* amorphous InGaZnO4 of low density (5.53 g/cm³), Ga atom (bonded to 4 O; 2.23 Å from the defect) at interstitial H (charge -1; as a hydroxyl; nearest metals Ga at 2.2 Å, Zn at 2.4 Å, In at 2.7 Å, Ga at 2.8 Å and Zn at 2.9 Å): r²SCAN (remark: such values missed their lab check; a learned potential made the glass; metals trap two of the electrons, and in HSE06 such forms are almost never as stable as charge +1; includes a lasting rearrangement of the glass; the sign means little, as η is near 1) quadrupole coupling C_Q of ⁷¹Ga -15.3 MHz, field-gradient asymmetry η 0.95
* amorphous phase of In-Ga-Zn-O with 2:2:1 cation stoichiometry, Ga atom (bonded to 5 O at 1.91 to 1.98 Å), defect-free, quenched sample 4: HSE06 on r2SCAN geometries (remark: such values missed their lab check; a learned potential made the glass) quadrupole coupling C_Q of ⁷¹Ga -15.2 MHz
* amorphous Ga₂O₃, Ga atom (bonded to 5 O at 1.90 to 1.97 Å), defect-free, quenched sample 4: r2SCAN with semicore states (remark: such values missed their lab check; a learned potential made the glass) quadrupole coupling C_Q of ⁷¹Ga -16.1 MHz
* amorphous In-Ga oxide (In:Ga = 1:2), Ga atom (bonded to 5 O at 1.87 to 2.07 Å), defect-free, quenched sample 1: r2SCAN with semicore states (remark: such values missed their lab check; a learned potential made the glass) quadrupole coupling C_Q of ⁷¹Ga 19.1 MHz
* amorphous Ga-Zn oxide (Ga:Zn = 2:1), Ga atom (bonded to 4 O; 3.06 Å from the defect) (the lower in coupling of 2 such) at interstitial H (charge +1; as a hydroxyl; nearest metals Zn at 2.3 Å, Ga at 2.4 Å, Zn at 2.6 Å, Zn at 2.8 Å and Ga at 3.1 Å): r²SCAN (remark: such values missed their lab check; a learned potential made the glass) quadrupole coupling C_Q of ⁷¹Ga 8.2 MHz, field-gradient asymmetry η 0.89
* amorphous In-Ga-Zn oxide (In:Ga:Zn = 1:2:1), Ga atom (bonded to 4 O; 2.52 Å from the defect) at interstitial H (charge -1; as a hydroxyl; nearest metals Zn at 2.4 Å, Ga at 2.5 Å, Zn at 2.6 Å, Ga at 2.7 Å and Zn at 2.7 Å): r²SCAN (remark: such values missed their lab check; a learned potential made the glass; it may ionize in a larger cell; metals trap two of the electrons, and in HSE06 such forms are almost never as stable as charge +1) quadrupole coupling C_Q of ⁷¹Ga 21.0 MHz, field-gradient asymmetry η 0.75
* amorphous Ga-Zn-O with Ga:Zn = 5:1, Ga atom (bonded to 5 O; 3.71 Å from the defect) at an O vacancy (charge +2; the missing O was bonded to 2 Ga and 1 Zn; nearest metals Ga at 2.0 Å, Zn at 2.4 Å, Ga at 2.9 Å, Ga at 3.0 Å and Ga at 3.1 Å): LAK on r2SCAN geometries (remark: such values missed their lab check; a learned potential made the glass; includes a lasting rearrangement of the glass) quadrupole coupling C_Q of ⁷¹Ga -10.8 MHz
* amorphous phase of In-Ga-Zn-O with 4:2:3 cation stoichiometry, Ga atom (with a share of the trapped electrons; neighbours O at 1.84, 1.90 and 2.01 Å; nearest metal Zn at 2.54 Å; 1.53 Å from the defect) at an O vacancy (charge 0; the missing O was bonded to 1 In, 1 Ga and 1 Zn; nearest metals Ga at 1.5 Å, Zn at 1.6 Å, In at 2.1 Å, In at 3.2 Å and In at 3.4 Å): r²SCAN (remark: such values missed their lab check; a learned potential made the glass) quadrupole coupling C_Q of ⁷¹Ga -25.4 MHz, field-gradient asymmetry η 0.77
* amorphous phase of In-Ga-Zn-O with 1:4:1 cation stoichiometry, Ga atom (bonded to 5 O; 2.44 Å from the defect) at interstitial H (charge -1; as a hydroxyl; nearest metals Ga at 2.4 Å, Ga at 2.4 Å, Ga at 2.5 Å, In at 2.7 Å and In at 2.9 Å): HSE06 on r2SCAN geometries (remark: such values missed their lab check; a learned potential made the glass; metals trap two of the electrons, and in HSE06 such forms are almost never as stable as charge +1; includes a lasting rearrangement of the glass) quadrupole coupling C_Q of ⁷¹Ga 23.3 MHz
* amorphous phase of In-Ga-Zn-O with 4:1:1 cation stoichiometry, Ga atom (bonded to 5 O at 1.88 to 2.03 Å), defect-free, quenched sample 4: HSE06 on r2SCAN geometries (remark: such values missed their lab check; a learned potential made the glass; the sign means little, as η is near 1) quadrupole coupling C_Q of ⁷¹Ga -19.1 MHz
* amorphous phase of In-Ga-Zn-O with 1:3:2 cation stoichiometry, Ga atom (bonded to 4 O; 2.50 Å from the defect) at an O vacancy holding two H (charge +2; as one H on metal and a hydroxyl; the missing O was bonded to 2 In and 1 Ga; nearest metals Ga at 1.9 Å, In at 2.1 Å, In at 2.2 Å, Ga at 3.2 Å and Ga at 3.2 Å): HSE06 on r2SCAN geometries (remark: such values missed their lab check; a learned potential made the glass) quadrupole coupling C_Q of ⁷¹Ga -29.1 MHz
* amorphous In-Ga-Zn oxide (In:Ga:Zn = 3:1:2), Ga atom (bonded to 4 O; 3.50 Å from the defect) at an O vacancy holding two H (charge +2; as one H on metal and a hydroxyl; the missing O was bonded to 2 In and 1 Ga; nearest metals Ga at 1.8 Å, In at 2.2 Å, In at 2.4 Å, Ga at 3.4 Å and Zn at 3.5 Å): HSE06 on r2SCAN geometries (remark: such values missed their lab check; a learned potential made the glass; the sign means little, as η is near 1) quadrupole coupling C_Q of ⁷¹Ga 11.6 MHz
* amorphous In-Ga-O with In:Ga = 3:1, Ga atom (bonded to 4 O; 3.54 Å from the defect) at interstitial H (charge -1; as H on metal; nearest metals Ga at 1.5 Å, Ga at 3.0 Å, In at 3.0 Å, Ga at 3.1 Å and Ga at 3.2 Å): r²SCAN (remark: such values missed their lab check; a learned potential made the glass; usually not the lowest form at this charge) quadrupole coupling C_Q of ⁷¹Ga 15.1 MHz, field-gradient asymmetry η 0.13